Simulation summary

| compound | system | theory | remark | result |
|---|---|---|---|---|
| a Si vacancy near the interface of SiO2 on relaxed Si0.75Ge0.25(001) | 1.2 Å into the Si0.75Ge0.25 from interface 1, at a site bonded to 1 Ge + 1 O + 2 Si | r2SCAN | one site in one model; includes a wider rearrangement of the stack; the carrier is trapped on other atoms nearby; its rebonding leaves an atom further out short of a bond; the same calculation in HSE06 missed its lab check | effective correlation energy U (charge +1) 1.37 eV |
| interstitial O near the interface of SiO2 on 4H-SiC(11-20) | 3.5 Å into the amorphous SiO2 from interface 1, bonded to 1 O + 1 Si at charge +1, bonded to 2 Si at charge -2 | HISS | one site in one model; the defect moves or rebonds away from this site; not converged with the cell's size; its depth differs with its charge; the same calculation in HSE06 missed its lab check | effective correlation energy U (charge -1) -0.86 eV |
| Al vacancy near the interface of SiO2 on polar Al0.25Ga0.75N surfaces | 5.9 Å into the Al0.25Ga0.75N from interface 1, the metal face, (0001), of Al0.25Ga0.75N against SiO2, at a site bonded to 4 N | r2SCAN | one site in one model; the defect moves or rebonds away from this site; not converged with the cell's size; a broken-symmetry spin state; the same calculation in HSE06 missed its lab check | effective correlation energy U (charge +1) -0.06 eV |